First-principles data

| crystal | space group | case | theory | density of states within about 0.2 eV of the Fermi level [states/eV per atom] |
|---|---|---|---|---|
| WPtCu | P4/nmm | (100) surface, 5.5 Å film | DFT (r2SCAN) | 0.586 |